Calculated properties

iron rhodium arsenide Fe3RhAs4 (No. 6) by r2SCAN meta-GGA => stiffness matrix element C11 189 GPa, stiffness matrix element C12 58.6 GPa, stiffness matrix element C13 70.7 GPa, stiffness matrix element C22 140 GPa, stiffness matrix element C23 42.6 GPa, stiffness matrix element C33 180 GPa
TmRh3C (Pm-3m) by r2SCAN meta-GGA => stiffness matrix element C11 346 GPa, stiffness matrix element C12 159 GPa, stiffness matrix element C44 84.3 GPa
manganese zirconium sulfide Mn3Zr3S8 (No. 166) by r2SCAN meta-GGA => stiffness matrix element C11 122 GPa, stiffness matrix element C12 63.0 GPa, stiffness matrix element C13 53.1 GPa, stiffness matrix element C33 119 GPa, stiffness matrix element C44 20.8 GPa, stiffness matrix element C14 4.4 GPa
β-Mn-type Mo3Co2N by r2SCAN meta-GGA => stiffness matrix element C11 380 GPa, stiffness matrix element C12 229 GPa, stiffness matrix element C44 115 GPa
Sc4Cu2ZnAl intermetallic (No. 166) by r2SCAN meta-GGA => stiffness matrix element C11 158 GPa, stiffness matrix element C12 61.6 GPa, stiffness matrix element C13 44.2 GPa, stiffness matrix element C33 176 GPa, stiffness matrix element C44 38.0 GPa, stiffness matrix element C14 -19.4 GPa
Bi2 Ca2 O2 Se3 (No. 12) by r2SCAN meta-GGA (remark: elastically unstable) => stiffness matrix element C11 50.9 GPa, stiffness matrix element C12 21.7 GPa, stiffness matrix element C13 33.5 GPa, stiffness matrix element C22 98.7 GPa, stiffness matrix element C23 26.8 GPa, stiffness matrix element C33 83.6 GPa
strontium silver copper fluoride SrAg2CuF6 (No. 14) by r2SCAN meta-GGA => stiffness matrix element C11 92.9 GPa, stiffness matrix element C12 69.9 GPa, stiffness matrix element C13 52.0 GPa, stiffness matrix element C22 104 GPa, stiffness matrix element C23 48.9 GPa, stiffness matrix element C33 72.6 GPa
As5 Ca8 S1 (No. 82) by r2SCAN+rVV10 => stiffness matrix element C16 -4.0 GPa
C6 Co1 N6 Rb3 (No. 14) by r2SCAN meta-GGA => stiffness matrix element C44 6.2 GPa, stiffness matrix element C55 9.3 GPa, stiffness matrix element C66 3.3 GPa, stiffness matrix element C15 -3.1 GPa, stiffness matrix element C25 1.6 GPa, stiffness matrix element C35 0.0 GPa
TiPd4Au2 intermetallic (No. 12) by r2SCAN meta-GGA => stiffness matrix element C46 1.3 GPa
monoclinic Li2FeSiO4 (No. 14) by r2SCAN+U => stiffness matrix element C11 195 GPa, stiffness matrix element C12 62.0 GPa, stiffness matrix element C13 94.1 GPa, stiffness matrix element C22 124 GPa, stiffness matrix element C23 59.5 GPa, stiffness matrix element C33 169 GPa
zirconium chromium silicide Zr2CrSi2 (No. 12) by r2SCAN meta-GGA => stiffness matrix element C44 108 GPa, stiffness matrix element C55 95.3 GPa, stiffness matrix element C66 111 GPa, stiffness matrix element C15 -9.1 GPa, stiffness matrix element C25 -1.0 GPa, stiffness matrix element C35 8.2 GPa